Calculated properties

Formula	Symmetry	Case	Theory	Result
Ga₂Al₂P₃As	Pm, No. 6	neutral As vacancy defect, 32-atom cell	r²SCAN+D4	theoretical widest gap near the Fermi level 0.664 eV; theoretical gap between filled and empty levels 0.101 eV
LaYAuZn	F-43m	-	DFT-HSE06	density of states within about 0.4 eV of the Fermi level 0.638 states/eV per atom